Simulation summary

iridium oxide (IrO2) in No. 136, lanthanum diffusing by the vacancy mechanism, substitutional on the Ir site, paired with V_Ir; PBEsol on r2SCAN geometries (remark: not checked against measurements; a structure wasn't relaxed in its final electronic state; the host rearranges differently round the pair and the lone vacancy); vacancy–solute binding energy, positive for attraction: 1.22 eV
NiAl in Pm-3m, Sb migration by the vacancy mechanism, on Al's site, paired with a vacancy of Al; optB86b-vdW on r2SCAN geometries (remark: not checked against measurements; in the lowest pair an atom of Ni has filled the Al vacancy and left its own site empty); vacancy–solute binding energy, positive for attraction: 0.67 eV